First-principles data

compound, space group, theory, result
W₂Ta₂C₃, C2/m, PET-OMat-S (machine-learned potential), bulk modulus B_0 282 GPa
ordered Cd₀.₂₅Hg₀.₇₅Te, I4̄2m, Stillinger-Weber (force field), average volume per atom 33.8 Å³/atom
Sc4S4TeSe, C2/m, HSE06, average volume per atom 24.0 Å³/atom
CaMgPH, R3̄m, SevenNet-l3i5 (machine-learned potential), average volume per atom 18.8 Å³/atom